Calculated properties

r2SCAN+rVV10 run on BiSb3Se6 in P21/m, (10-1) surface finished: surface energy σ = 0.34 J m⁻²
r2SCAN+rVV10 run on Sc2RuAl3 in P63/mmc, (20-21) surface finished: surface energy σ = 1.91 J m⁻²
r2SCAN run on In4AuNi in P4/mmm, (1 0 0) surface, non-spin-polarized finished: surface energy σ = 0.88 J m⁻²
r2SCAN run on Zn2InSbO6 in R3, (0001) surface (remark: may be polar) finished: surface energy σ = 1.43 J m⁻²
r2SCAN run on Ni2Co2MgY in Imm2, (1 2 1) surface finished: surface energy σ = 1.74 J m⁻²
r2SCAN run on Ga6Co5 in Immm, (1 2 3) surface finished: surface energy σ = 1.54 J m⁻²
r2SCAN run on Al3Cu2 in P-3m1, (01-12) surface finished: surface energy σ = 1.09 J m⁻²
r2SCAN run on L12 InSc3, (1 1 1) surface finished: surface energy σ = 1.18 J m⁻²
r2SCAN run on AlZnTi2 in P4/mmm, (1 0 0) surface finished: surface energy σ = 1.78 J m⁻²
r2SCAN run on AgCu6 in Immm, (1 1 0) surface finished: surface energy σ = 1.38 J m⁻²
r2SCAN run on SrLaMgSbO6 in Pc, (010) surface finished: surface energy σ = 1.44 J m⁻²
r2SCAN+rVV10 run on CuRhZr2 in Fm-3m, (1 1 1) surface finished: surface energy σ = 2.01 J m⁻²